{"formula": "ZnBeS2", "sg": "Pna21", "xc": "HISS", "computed band gap [eV]": 5.14}